Calculated properties

At the DFT-r2SCAN level, Au2Ti4N3 (P-3m1) (remark: with spin-orbit coupling) shows an energy above the lowest-energy combination of other phases of 43 meV/atom.

According to DFT-r2SCAN, Mn9Cu2Al5 (P4mm) has an energy above the lowest-energy combination of other phases of 38 meV/atom and a total DOS at the Fermi energy of 0.47 per eV per atom.

According to DFT-r2SCAN, Li2 O16 Sc2 Te1 W3 (P2) has an energy above the lowest-energy combination of other phases of -2 meV/atom and an energy of cohesion of 5.95 eV per atom.

At the r²SCAN+rVV10 level, Na2La2Th5 (P-3m1) shows an energy above the lowest-energy combination of other phases of 24 meV/atom.

At the DFT-r2SCAN level, Al4 Cu5 Li1 Mg3 Se16 Zn4 (P1) shows an energy above the lowest-energy combination of other phases of 36 meV/atom.

At the r²SCAN+rVV10 level, Ba2 Cu1 O3 Sc1 Te1 (P4/nmm) shows an energy above the lowest-energy combination of other phases of 20 meV/atom.

According to DFT-r2SCAN, Hg1 Pt4 Te3 (Pm) (remark: with spin-orbit coupling) has an energy above the lowest-energy combination of other phases of 83 meV/atom.

According to r²SCAN+rVV10, Au2 Cl30 Na8 Te5 (P-1) (remark: with spin-orbit coupling) has an energy above the lowest-energy combination of other phases of 43 meV/atom.

According to DFT-r2SCAN, Ir22 Nb7 Zn7 (C2/m) has an energy above the lowest-energy combination of other phases of 38 meV/atom, an energy of cohesion of 6.44 eV per atom and a total DOS at the Fermi energy of 0.30 per eV per atom.

According to r²SCAN+rVV10, NaBi12AlTe21 (P3) has an energy above the lowest-energy combination of other phases of 62 meV/atom and a total DOS at the Fermi energy of 0.48 per eV per atom.

According to DFT-r2SCAN, Nb12 O44 Sn7 (P-1) has an energy above the lowest-energy combination of other phases of 26 meV/atom.

At the LAK level, Al3 Ba20 Ca20 Mg18 P39 (Cm) shows an energy above the lowest-energy combination of other phases of 24 meV/atom.

At the DFT-r2SCAN level, Hf8Cd2Al2N5 (P3m1) shows an energy above the lowest-energy combination of other phases of 35 meV/atom and a total DOS at the Fermi energy of 0.30 per eV per atom.

According to r²SCAN+U, Cu1 Mg8 Mn7 O24 (P-1) has an energy above the lowest-energy combination of other phases of 26 meV/atom.

At the r²SCAN+rVV10 level, Bi2 Sr5 Te2 (P21/c) shows an energy above the lowest-energy combination of other phases of 24 meV/atom.

At the DFT-r2SCAN level, Ag15 As1 Hg1 Mo1 O16 S2 Te4 (P1) shows an energy above the lowest-energy combination of other phases of 38 meV/atom.

According to DFT-r2SCAN, Br2 S2 Ta1 (Fddd) (remark: with spin-orbit coupling) has an energy above the lowest-energy combination of other phases of 42 meV/atom.

At the r²SCAN+rVV10 level, TaCu3Po4 (P-43m) (remark: with spin-orbit coupling) shows an energy above the lowest-energy combination of other phases of 51 meV/atom.

At the DFT-r2SCAN level, Be3 Mg1 S6 Zn2 (Pna21) shows an energy above the lowest-energy combination of other phases of 32 meV/atom.

According to r²SCAN+rVV10, Cs2Ba4Ag2Au21 (C2/m) has an energy above the lowest-energy combination of other phases of 41 meV/atom and a total DOS at the Fermi energy of 0.44 per eV per atom.

At the r²SCAN+rVV10 level, Na2Al2Si2Te2Se5S (P1) shows an energy above the lowest-energy combination of other phases of 22 meV/atom.

According to DFT-r2SCAN, Al2 Li1 Ru1 (P4/mmm) has an energy above the lowest-energy combination of other phases of 46 meV/atom and a total DOS at the Fermi energy of 0.23 per eV per atom.

According to DFT-r2SCAN, Ac2 S7 Si2 (P-1) has an energy above the lowest-energy combination of other phases of -1 meV/atom.

According to DFT-HSE06, YBiSc2S6 (R3) (remark: with spin-orbit coupling) has an energy above the lowest-energy combination of other phases of 56 meV/atom.